Relaxed structures from a DFT study of interstitial H near the interface of SiO2 on Si(001)

They can include metastable forms and reference structures, such as a clean host or a free molecule. Learned potentials proposed many of the starting structures, and made any amorphous part.

A periodic cell (H7O86Si166, charge +1), relaxed in r2SCAN:
259
Lattice="12.1738 0 0 0 12.1738 0 -0.3008 0.1299 29.8115" pbc="T T T"
O 5.994 6.071 0.1
Si 9.368 11.248 0.116
O 3.821 1.389 0.21
Si 2.484 8.941 0.4
Si 2.271 0.926 0.538
O 10.427 10.086 0.473
Si 4.505 5.553 0.636
Si 11.747 7.676 0.626
Si 7.124 10.566 0.633
Si 5.297 1.92 0.705
Si 11.921 3.908 0.73
Si 7.478 6.618 0.678
Si 9.573 3.284 0.889
O 9.892 0.304 1.012
Si 2.337 10.979 1.672
Si 3.534 7.336 1.826
Si 6.124 0.079 1.929
Si 7.217 8.59 1.936
Si 10.922 9.429 1.918
Si 1.126 2.434 1.95
Si 8.428 4.963 2.037
Si 12.115 5.868 1.981
Si 4.832 3.737 2.072
Si 9.672 1.396 2.217
Si 4.182 11.56 3.146
Si 5.338 8.009 3.244
Si 0.529 10.417 3.158
Si 2.929 3.142 3.317
Si 1.777 6.64 3.26
Si 9.055 9.094 3.331
Si 7.816 0.691 3.435
Si 11.591 1.784 3.45
Si 6.655 4.285 3.412
Si 10.261 5.556 3.387
Si 1.135 8.55 4.541
Si 3.555 1.221 4.562
Si 6.003 6.179 4.645
Si 4.761 9.805 4.63
Si 10.887 3.681 4.696
Si 2.374 4.918 4.725
Si 8.454 10.963 4.67
Si -0.037 12.109 4.72
Si 7.215 2.483 4.79
Si 9.663 7.344 4.761
Si 1.788 0.611 6.018
Si 5.34 1.836 6.022
Si 4.21 5.531 6.042
Si 11.532 7.974 6.02
Si 2.938 9.158 5.974
Si 6.604 10.371 6.011
Si 10.272 11.559 6.047
Si 9.074 3.076 6.081
Si 0.53 4.308 6.05
Si 7.811 6.738 6.062
Si 9.679 1.232 7.4
Si 1.151 2.457 7.371
Si 4.784 3.677 7.384
Si 8.436 4.906 7.417
Si -0.066 6.138 7.394
Si 3.574 7.356 7.381
Si 7.212 8.562 7.411
Si 10.887 9.759 7.42
Si 2.365 10.968 7.382
Si 5.994 12.197 7.38
Si 7.83 0.642 8.735
Si 11.502 1.861 8.747
Si 2.963 3.08 8.744
Si 4.179 11.575 8.749
Si 6.606 4.276 8.761
Si 10.277 5.526 8.752
Si 1.759 6.73 8.752
Si 5.394 7.943 8.77
Si 9.05 9.148 8.774
Si 0.537 10.398 8.761
Si -0.068 0.057 10.122
Si 3.566 1.246 10.096
Si 7.238 2.462 10.117
Si 10.904 3.696 10.11
Si 2.378 4.902 10.116
Si 5.99 6.098 10.136
Si 9.643 7.309 10.138
Si 1.128 8.553 10.098
Si 4.789 9.769 10.12
Si 8.442 11.001 10.103
Si 5.394 1.85 11.449
Si 2.952 9.144 11.449
Si 1.752 0.663 11.491
Si 9.068 3.104 11.469
Si 0.574 4.28 11.478
Si 4.173 5.502 11.527
Si 7.819 6.683 11.51
Si 11.483 7.931 11.464
Si 6.614 10.403 11.463
Si 10.265 11.63 11.461
Si 5.999 0.055 12.832
Si 9.684 1.299 12.828
Si -0.024 6.107 12.816
Si 7.192 8.556 12.789
Si 10.838 9.772 12.777
Si 2.335 10.962 12.782
Si 1.19 2.487 12.9
Si 4.806 3.641 12.854
Si 8.452 4.868 12.918
Si 3.531 7.356 12.863
Si 8.991 9.207 14.124
Si 0.502 10.324 14.109
Si 4.144 11.565 14.141
Si 7.83 0.753 14.168
Si 11.501 1.9 14.219
Si 10.366 5.507 14.187
Si 5.377 7.992 14.168
Si 3.051 3.022 14.298
Si 6.585 4.222 14.276
Si 1.737 6.709 14.268
Si 9.74 7.408 15.428
Si -0.095 12.154 15.435
Si 5.978 6.165 15.477
Si 8.373 11.074 15.451
Si 3.59 1.112 15.641
Si 10.934 3.71 15.643
Si 2.504 4.903 15.618
Si 1.054 8.553 15.596
Si 4.777 9.793 15.564
Si 7.159 2.4 15.758
Si 7.96 6.568 16.606
Si 10.281 11.449 16.738
Si 1.777 0.118 16.826
Si 2.838 9.376 16.846
Si 6.433 10.966 16.779
Si 8.905 3.552 16.896
Si 0.68 4.339 16.944
Si 11.24 8.472 16.912
Si 5.537 1.075 17.015
Si 4.322 5.58 17.019
O 8.313 5.07 17.149
O 10.702 9.96 17.299
O 2.329 10.84 17.361
O 0.354 5.798 17.607
H 4.811 4.373 17.752
H 10.034 0.162 17.908
O 7.848 7.617 17.897
O 1.258 0.796 18.215
O 1.047 3.391 18.228
O 3.106 8.457 18.201
O 6.873 10.178 18.215
O 9.247 3.111 18.443
O 11.271 7.851 18.44
Si 4.133 7.287 18.669
Si 6.972 8.666 18.708
Si 11.691 6.352 18.865
Si 1.589 2.12 19.063
O 10.339 5.504 19.062
O 5.549 8.061 19.07
Si 4.609 1.356 19.218
O 3.201 2.203 19.257
Si 9.658 4.149 19.623
O 4.33 12.026 19.818
H 8.901 8.323 19.853
O 3.687 6.671 20.121
O 8.071 8.772 20.105
O 5.621 2.141 20.217
O 0.43 6.353 20.18
O 0.799 2.001 20.474
O 10.76 3.429 20.522
O 8.371 4.623 20.452
H 2.101 11.051 20.565
O 6.04 5.69 20.818
Si 3.436 11.397 21.044
O 10.603 0.886 21.143
O 7.998 1.467 21.085
H 2.36 8.049 21.117
O 8.744 11.153 21.111
Si 11.551 2.217 21.205
Si 4.65 6.296 21.39
Si 6.545 2.019 21.536
Si 7.247 4.905 21.554
Si 8.169 9.742 21.574
O 4.14 10.063 21.646
Si 9.128 0.469 21.656
Si 0.528 6.938 21.68
O 1.704 8.033 21.82
O 11.288 7.653 22.035
O 6.66 9.716 22.033
O 3.349 0.326 22.224
O 6.728 3.499 22.167
O 4.985 7.651 22.195
O 3.944 5.182 22.307
O 9.184 9.015 22.537
Si 5.181 9.212 22.52
O 5.866 1.04 22.643
O 11.777 2.659 22.742
O 0.738 5.675 22.661
O 7.767 5.855 22.762
Si 4.341 1.105 23.23
O 3.903 2.652 23.198
O 9.946 4.567 23.195
O 9.029 0.495 23.267
Si 10.408 8.216 23.255
Si 3.842 4.201 23.595
Si 10.976 3.511 23.864
Si 8.937 5.641 23.868
O 9.735 7.026 24.114
O 5.086 9.444 24.119
Si 1.049 5.295 24.198
O 11.296 9.147 24.228
O 2.413 4.459 24.288
O 11.302 0.246 24.458
Si 9.844 0.921 24.598
O 4.263 0.417 24.697
O 10.059 2.514 24.738
O 5.016 4.528 24.665
O -0.134 4.333 24.76
O 1.139 6.659 25.04
O 1.705 12.004 24.957
O 4.823 7.074 25.086
O 8.365 5.103 25.263
Si 5.468 8.52 25.413
O 7.092 8.496 25.583
Si 0.231 12.174 25.605
Si 4.933 5.647 25.837
Si 11.19 9.391 25.848
Si 3.089 12.276 25.773
O 9.059 0.424 25.89
O 9.595 9.439 26.086
O -0.235 10.765 26.296
Si 1.125 7.378 26.489
O 2.275 8.516 26.489
O 0.322 1.337 26.555
O 11.872 8.146 26.638
Si 8.083 9.267 26.623
O 2.919 1.407 26.723
Si 7.729 5.08 26.748
O 3.65 5.306 26.735
O 6.265 5.761 26.732
O 3.29 11.009 26.747
O 4.831 9.006 26.82
O 7.451 10.748 26.812
O 7.433 3.561 27.187
Si 3.335 9.475 27.247
Si 8.272 12.092 27.189
Si 1.567 1.943 27.454
O 1.762 3.563 27.6
O 1.375 6.217 27.607
O 7.268 1.041 27.746
O 8.723 5.881 27.747
Si 2.48 5.023 27.809
O 8.181 8.471 28.019
Si 7.282 2.517 28.406
O 9.322 11.726 28.358
Si 8.749 7.151 28.793
O 3.051 9.349 28.836
O 1.279 1.223 28.877
H -0.151 4.276 29.132
O 5.895 2.608 29.247
H 6.039 10.48 29.199
O 8.568 2.798 29.337
O 3.187 5.159 29.259
O 10.284 7.419 29.309
O 0.686 8.454 29.803

A periodic cell (H7O86Si166, charge +1), relaxed in r2SCAN:
259
Lattice="12.1738 0 0 0 12.1738 0 -0.3008 0.1299 29.8115" pbc="T T T"
O 0.972 8.338 0.005
O 5.977 6.082 0.106
Si 9.362 11.262 0.112
O 3.812 1.4 0.216
Si 2.466 8.961 0.408
Si 2.262 0.937 0.542
O 10.419 10.1 0.479
Si 4.488 5.565 0.64
Si 11.733 7.688 0.633
Si 7.117 10.578 0.63
Si 5.291 1.933 0.701
Si 11.911 3.921 0.733
Si 7.465 6.629 0.675
Si 9.563 3.295 0.892
O 9.882 0.315 1.016
Si 2.325 10.994 1.683
Si 3.523 7.352 1.828
Si 6.116 0.091 1.926
Si 7.207 8.601 1.935
Si 10.91 9.443 1.923
Si 1.117 2.447 1.952
Si 8.418 4.976 2.037
Si 12.106 5.88 1.985
Si 4.824 3.748 2.073
Si 9.664 1.407 2.219
Si 4.176 11.572 3.148
Si 5.329 8.021 3.244
Si 0.517 10.429 3.165
Si 2.921 3.153 3.318
Si 1.768 6.652 3.262
Si 9.043 9.105 3.332
Si 7.807 0.7 3.435
Si 6.646 4.296 3.412
Si 10.251 5.566 3.388
Si 11.584 1.795 3.451
Si 1.127 8.561 4.544
Si 3.548 1.232 4.564
Si 5.995 6.19 4.644
Si 4.754 9.816 4.631
Si 10.879 3.691 4.696
Si 2.367 4.93 4.726
Si 8.444 10.973 4.671
Si -0.046 12.121 4.725
Si 7.207 2.493 4.79
Si 9.655 7.355 4.761
Si 1.782 0.621 6.02
Si 5.333 1.846 6.022
Si 0.523 4.318 6.05
Si 4.205 5.541 6.042
Si 11.524 7.982 6.021
Si 2.931 9.168 5.975
Si 6.596 10.381 6.013
Si 10.262 11.569 6.049
Si 9.066 3.084 6.08
Si 7.803 6.747 6.061
Si 5.986 0.033 7.38
Si 9.67 1.24 7.4
Si 1.146 2.467 7.371
Si 4.778 3.688 7.384
Si 8.43 4.913 7.415
Si -0.072 6.147 7.394
Si 3.568 7.365 7.381
Si 7.205 8.571 7.41
Si 10.88 9.767 7.42
Si 2.36 10.978 7.383
Si 7.822 0.65 8.736
Si 11.496 1.869 8.745
Si 2.96 3.089 8.744
Si 6.601 4.283 8.761
Si 10.271 5.531 8.75
Si 1.755 6.735 8.751
Si 5.389 7.95 8.77
Si 9.043 9.156 8.773
Si 0.532 10.405 8.758
Si 4.173 11.585 8.751
Si -0.071 0.066 10.117
Si 3.566 1.258 10.098
Si 7.231 2.469 10.119
Si 10.897 3.703 10.11
Si 2.374 4.908 10.118
Si 5.986 6.104 10.135
Si 9.634 7.314 10.135
Si 1.127 8.56 10.092
Si 4.787 9.778 10.12
Si 8.432 11.008 10.101
Si 2.95 9.147 11.446
Si 10.258 11.642 11.45
Si 1.747 0.675 11.486
Si 5.393 1.859 11.458
Si 9.061 3.113 11.469
Si 0.568 4.283 11.477
Si 4.172 5.503 11.526
Si 7.814 6.689 11.512
Si 11.48 7.931 11.451
Si 6.61 10.41 11.469
Si 5.997 0.06 12.841
Si 9.678 1.306 12.825
Si -0.031 6.112 12.81
Si 7.177 8.557 12.794
Si 10.832 9.777 12.751
Si 2.345 10.976 12.77
Si 1.188 2.492 12.904
Si 4.806 3.65 12.864
Si 8.438 4.872 12.922
Si 3.54 7.359 12.858
Si 8.996 9.213 14.105
Si 0.498 10.333 14.07
Si 4.142 11.568 14.149
Si 7.831 0.769 14.175
Si 11.488 1.915 14.219
Si 10.36 5.505 14.179
Si 1.746 6.692 14.248
Si 5.371 7.989 14.188
Si 3.047 3.027 14.305
Si 6.578 4.237 14.296
Si 9.689 7.397 15.411
Si 8.341 11.059 15.438
Si -0.069 12.157 15.413
Si 5.972 6.173 15.514
Si 1.1 8.572 15.537
Si 3.596 1.118 15.645
Si 2.506 4.906 15.628
Si 4.777 9.8 15.571
Si 10.923 3.722 15.654
Si 7.154 2.409 15.773
Si 7.933 6.607 16.68
Si 10.254 11.531 16.665
Si 1.785 0.13 16.833
Si 11.306 8.345 16.81
Si 6.43 10.948 16.816
Si 8.894 3.575 16.912
Si 0.675 4.351 16.947
Si 2.844 9.384 16.857
Si 5.539 1.071 17.028
Si 4.305 5.587 17.049
O 8.303 5.089 17.162
O 10.739 9.964 17.372
O 2.302 10.841 17.366
O 0.359 5.821 17.596
H 4.791 4.361 17.751
H 10.05 0.137 17.913
O 7.866 7.663 17.925
O 1.229 0.813 18.202
O 1.032 3.406 18.232
O 3.063 8.441 18.19
O 6.902 10.184 18.206
H 10.645 9.891 18.337
O 9.257 3.127 18.447
O 11.335 7.877 18.384
Si 4.141 7.316 18.684
Si 7.03 8.695 18.844
Si 11.703 6.367 18.871
O 10.356 5.516 19.029
O 5.539 8.095 18.976
Si 1.574 2.13 19.067
Si 4.6 1.365 19.227
O 3.187 2.207 19.237
Si 9.671 4.174 19.626
O 4.317 12.036 19.812
O 5.608 2.16 20.213
O 0.433 6.388 20.181
O 3.711 6.741 20.16
O 7.86 8.833 20.22
O 8.388 4.647 20.45
O 0.787 2 20.472
O 10.781 3.457 20.514
H 2.123 11.031 20.595
O 6.06 5.731 20.806
O 10.582 0.904 21.123
O 7.987 1.478 21.073
O 8.744 11.158 21.116
Si 3.453 11.409 21.066
Si 11.536 2.224 21.206
H 2.426 7.99 21.151
Si 4.703 6.373 21.416
Si 6.545 2.044 21.53
Si 7.259 4.939 21.546
Si 8.122 9.725 21.553
Si 9.107 0.464 21.652
Si 0.538 6.976 21.687
O 4.193 10.111 21.685
O 1.712 8.077 21.791
O 11.311 7.688 22.047
O 6.728 3.53 22.143
O 3.341 0.374 22.211
O 5.075 7.724 22.205
O 3.994 5.265 22.343
O 6.71 9.866 22.306
O 9.186 9.057 22.544
O 5.858 1.081 22.645
O 0.765 5.699 22.648
Si 5.231 9.285 22.599
O 11.766 2.661 22.742
O 7.769 5.866 22.772
Si 4.332 1.152 23.222
O 3.9 2.702 23.171
O 9.95 4.579 23.202
Si 10.39 8.255 23.24
O 9.025 0.551 23.263
Si 3.865 4.245 23.598
Si 10.982 3.526 23.869
Si 8.946 5.664 23.869
O 9.746 7.045 24.107
Si 1.062 5.323 24.188
O 11.292 9.164 24.234
O 4.985 9.451 24.196
O 2.436 4.504 24.291
O 11.29 0.252 24.464
Si 9.839 0.945 24.599
O 4.241 0.465 24.689
O -0.113 4.349 24.746
O 5.032 4.524 24.69
O 10.079 2.534 24.763
O 1.136 6.685 25.035
O 1.692 12.009 24.967
O 4.803 7.067 25.124
O 8.375 5.127 25.269
Si 5.433 8.519 25.454
O 7.06 8.503 25.6
Si 0.216 12.176 25.612
Si 3.081 0.116 25.768
Si 11.176 9.396 25.846
O 9.045 0.446 25.889
Si 4.937 5.639 25.865
O 9.581 9.442 26.092
O -0.251 10.771 26.308
Si 1.113 7.393 26.488
O 2.257 8.537 26.506
O 0.308 1.339 26.565
O 11.858 8.152 26.645
Si 8.067 9.275 26.621
O 2.905 1.411 26.734
Si 7.738 5.087 26.749
O 3.308 11.018 26.734
O 3.66 5.28 26.766
O 6.271 5.762 26.756
O 7.443 10.758 26.82
O 4.817 8.985 26.88
O 7.447 3.564 27.184
Si 8.265 12.103 27.185
Si 3.322 9.492 27.259
Si 1.552 1.946 27.459
O 1.744 3.566 27.615
O 1.372 6.224 27.599
O 7.259 1.046 27.756
Si 2.468 5.024 27.817
O 8.728 5.884 27.76
O 8.168 8.48 28.022
Si 7.278 2.526 28.403
O 9.317 11.741 28.358
Si 8.738 7.162 28.792
O 3.023 9.394 28.849
O 1.266 1.227 28.886
H -0.16 4.29 29.136
O 5.887 2.624 29.245
H 6.026 10.49 29.201
O 8.557 2.805 29.346
O 3.157 5.169 29.278
O 10.269 7.431 29.323

A periodic cell (H7O86Si166, charge -1), relaxed in r2SCAN:
259
Lattice="12.1738 0 0 0 12.1738 0 -0.3008 0.1299 29.8115" pbc="T T T"
O 0.974 8.317 0.003
O 5.978 6.061 0.105
Si 9.365 11.242 0.112
O 3.818 1.378 0.214
Si 2.47 8.94 0.408
Si 2.268 0.915 0.546
O 10.426 10.086 0.483
Si 4.489 5.544 0.643
Si 11.733 7.67 0.637
Si 7.121 10.557 0.634
Si 5.296 1.911 0.705
Si 11.915 3.9 0.738
Si 7.465 6.609 0.68
Si 9.567 3.277 0.899
O 9.88 0.304 1.006
Si 2.33 10.972 1.686
Si 3.525 7.331 1.831
Si 6.121 0.07 1.932
Si 7.21 8.58 1.94
Si 10.915 9.425 1.928
Si 1.123 2.424 1.956
Si 8.419 4.957 2.041
Si 12.108 5.86 1.988
Si 4.827 3.727 2.075
Si 9.667 1.386 2.222
Si 5.332 7.999 3.25
Si 0.522 10.406 3.171
Si 4.181 11.549 3.155
Si 2.926 3.129 3.324
Si 1.771 6.63 3.267
Si 9.048 9.082 3.337
Si 7.813 0.678 3.441
Si 6.649 4.274 3.417
Si 10.255 5.544 3.394
Si 11.588 1.77 3.454
Si 3.552 1.209 4.572
Si 1.131 8.538 4.553
Si 4.758 9.793 4.639
Si 10.882 3.666 4.701
Si 2.37 4.906 4.732
Si 5.999 6.168 4.652
Si 8.45 10.95 4.678
Si -0.042 12.098 4.731
Si 7.211 2.471 4.796
Si 9.658 7.332 4.768
Si 1.785 0.597 6.029
Si 5.339 1.822 6.031
Si 4.207 5.517 6.05
Si 11.527 7.959 6.031
Si 2.935 9.145 5.984
Si 6.602 10.356 6.021
Si 9.071 3.061 6.089
Si 0.526 4.294 6.058
Si 7.807 6.724 6.071
Si 10.268 11.544 6.058
Si 9.675 1.216 7.411
Si 1.146 2.442 7.381
Si 4.783 3.664 7.393
Si 8.436 4.891 7.426
Si -0.07 6.123 7.404
Si 3.571 7.342 7.39
Si 7.211 8.548 7.422
Si 10.885 9.744 7.432
Si 2.361 10.954 7.394
Si 5.993 12.181 7.391
Si 7.829 0.623 8.75
Si 11.498 1.843 8.76
Si 2.961 3.066 8.75
Si 6.607 4.257 8.771
Si 10.275 5.509 8.767
Si 1.756 6.717 8.761
Si 5.393 7.925 8.779
Si 9.048 9.133 8.789
Si 0.535 10.383 8.774
Si 4.178 11.559 8.758
Si 3.566 1.233 10.101
Si 7.24 2.443 10.131
Si 10.899 3.677 10.125
Si 2.375 4.888 10.122
Si 5.994 6.08 10.144
Si 1.125 8.537 10.113
Si 4.788 9.752 10.13
Si 8.443 10.984 10.122
Si -0.075 12.212 10.139
Si 9.643 7.294 10.155
Si 1.753 0.648 11.494
Si 5.394 1.829 11.459
Si 9.068 3.077 11.492
Si 0.573 4.264 11.486
Si 4.174 5.482 11.529
Si 7.819 6.665 11.525
Si 11.48 7.923 11.484
Si 2.951 9.129 11.462
Si 6.612 10.38 11.476
Si 10.262 11.61 11.489
Si -0.032 6.089 12.823
Si 7.199 8.538 12.807
Si 10.831 9.754 12.813
Si 2.324 10.951 12.79
Si 6.004 12.209 12.84
Si 9.686 1.278 12.864
Si 1.185 2.467 12.903
Si 4.811 3.626 12.861
Si 8.45 4.848 12.934
Si 3.54 7.333 12.867
Si 0.502 10.331 14.133
Si 4.144 11.541 14.139
Si 7.829 0.703 14.192
Si 11.522 1.868 14.245
Si 10.362 5.492 14.204
Si 5.381 7.965 14.181
Si 8.979 9.187 14.164
Si 3.052 2.996 14.296
Si 6.581 4.201 14.296
Si 1.741 6.69 14.261
Si 9.726 7.378 15.449
Si 5.989 6.146 15.502
Si 8.4 11.052 15.501
Si -0.129 12.131 15.49
Si 3.596 1.087 15.641
Si 10.927 3.683 15.643
Si 2.5 4.879 15.61
Si 1.047 8.531 15.57
Si 4.772 9.771 15.562
Si 7.172 2.367 15.759
H 9.741 1.05 16.587
Si 7.963 6.544 16.67
Si 1.774 0.089 16.814
Si 2.827 9.341 16.826
Si 6.448 10.907 16.781
Si 8.919 3.487 16.902
Si 0.67 4.325 16.933
Si 11.226 8.525 16.873
Si 10.195 11.688 16.868
Si 5.55 1.033 17.004
Si 4.307 5.559 17.019
O 8.308 5.016 17.141
O 10.713 10.013 17.097
O 2.337 10.812 17.342
O 0.386 5.786 17.601
H 4.792 4.338 17.732
O 7.844 7.579 17.934
O 1.302 0.763 18.225
O 1.044 3.359 18.204
O 3.076 8.416 18.177
O 6.865 10.127 18.185
H 10.113 11.928 18.336
O 11.343 7.888 18.387
O 9.257 3.106 18.466
Si 4.143 7.284 18.658
Si 11.701 6.388 18.827
Si 7.031 8.648 18.82
O 10.364 5.51 19.011
O 5.54 8.042 18.998
Si 1.595 2.103 19.052
Si 4.612 1.357 19.198
O 3.206 2.212 19.259
Si 9.682 4.175 19.606
O 4.333 12.035 19.818
O 3.703 6.7 20.14
O 5.622 2.147 20.2
O 0.423 6.366 20.16
O 7.839 8.802 20.214
O 0.796 1.993 20.461
O 10.781 3.46 20.524
O 8.41 4.649 20.462
H 2.133 11.01 20.583
O 6.065 5.716 20.808
Si 3.462 11.396 21.048
O 10.592 0.897 21.145
O 7.999 1.472 21.08
H 2.397 7.997 21.1
O 8.725 11.146 21.134
Si 11.543 2.219 21.185
Si 4.697 6.353 21.39
Si 6.552 2.033 21.514
Si 7.268 4.926 21.538
Si 8.124 9.697 21.528
Si 9.115 0.447 21.641
Si 0.542 6.943 21.655
O 4.204 10.101 21.68
O 1.728 8.031 21.791
O 6.73 3.517 22.138
O 11.323 7.645 22.064
O 3.34 0.345 22.216
O 5.057 7.699 22.202
O 4 5.241 22.333
O 6.723 9.823 22.317
O 9.192 9.031 22.526
O 5.861 1.074 22.638
O 0.779 5.668 22.63
Si 5.235 9.259 22.582
O 11.784 2.652 22.731
O 7.764 5.844 22.783
Si 4.336 1.131 23.208
O 3.892 2.679 23.18
O 9.961 4.569 23.207
Si 10.39 8.233 23.225
O 9.027 0.535 23.263
Si 3.872 4.228 23.585
Si 10.998 3.511 23.853
Si 8.95 5.65 23.866
O 9.739 7.035 24.114
Si 1.072 5.306 24.167
O 11.285 9.148 24.229
O 4.983 9.427 24.186
O 2.452 4.499 24.296
O 11.297 0.232 24.463
Si 9.847 0.932 24.585
O 4.25 0.447 24.685
O -0.098 4.332 24.739
O 5.04 4.503 24.684
O 10.099 2.519 24.757
O 1.14 6.669 25.019
O 1.698 11.988 24.965
O 4.803 7.046 25.129
O 8.389 5.107 25.273
Si 5.433 8.502 25.442
O 7.061 8.485 25.6
Si 0.22 12.154 25.607
Si 11.178 9.374 25.837
Si 3.089 12.271 25.759
O 9.063 0.437 25.89
Si 4.944 5.614 25.857
O 9.586 9.421 26.104
O -0.245 10.748 26.305
Si 1.118 7.371 26.471
O 2.261 8.518 26.499
O 0.315 1.313 26.567
O 11.865 8.131 26.637
Si 8.068 9.256 26.618
O 2.912 1.389 26.732
Si 7.746 5.069 26.746
O 3.311 11.001 26.731
O 3.675 5.25 26.769
O 6.277 5.741 26.751
O 7.451 10.744 26.812
O 4.819 8.969 26.872
O 7.452 3.547 27.189
Si 8.278 12.086 27.178
Si 3.325 9.473 27.253
Si 1.56 1.921 27.458
O 1.751 3.543 27.616
O 1.381 6.201 27.583
O 7.272 1.027 27.755
Si 2.475 5.002 27.811
O 8.728 5.867 27.764
O 8.163 8.462 28.022
Si 7.286 2.506 28.406
O 9.323 11.716 28.356
Si 8.736 7.145 28.796
O 3.023 9.371 28.843
O 1.275 1.203 28.886
H -0.161 4.267 29.139
O 5.894 2.599 29.245
H 6.034 10.471 29.201
O 8.564 2.788 29.348
O 3.157 5.152 29.276
O 10.268 7.418 29.323
